formula; system; theory; remark; result
adsorbate-free Co (0001) facet; "surface Co atom (bonded to H and 9 Co, and to Si of the adsorbate; 0.1 Å above the adsorbate-free surface's top heavy atom; one of 4 alike) beside intact adsorbed Si2H6, adsorbed at an areal density of 1.19/nm²"; RPBE ΔSCF on r2SCAN+rVV10 geometries; "its lab check passed, but had no case like this; partly dissociated, with a bond stretched by over 18%; at best metastable, as a reacted form is lower; about the mean of a spin-split line"; Co 2p3/2 binding energy shift relative to the substrate peak 0.05 eV
clean Si-Co-Si trilayer-terminated CoSi2(111); "surface Co atom (bonded to 7 Si, and to Br and Ti of the adsorbate; 0.3 Å below the adsorbate-free surface's top heavy atom) beside reacted TiBr4 (split into Br3Ti (on Co and Si) and Br (on Co and Si)), adsorbed at an areal density of 0.91/nm²"; PBEsol ΔSCF on r2SCAN+rVV10 geometries; "its lab check passed, but had no case like this; other products may be lower"; Co 2p3/2 binding energy shift relative to the substrate peak -0.10 eV
clean monoclinic HfO2(001) surface; Co atom (bonded to 7 C, and to 2 Hf of the surface) of intact adsorbed CoCp(CO)2, adsorbed at an areal density of 0.95/nm²; PBEsol ΔSCF on r2SCAN+rVV10 geometries; "not checked against measurements; the surface is metastable, as it has a lower form; a bond of the surface opens; less sure for a transition metal in a compound"; core-level Co 2p3/2 binding-energy shift relative to Co bonded to 7 C in gaseous CoCp(CO)2 -1.33 eV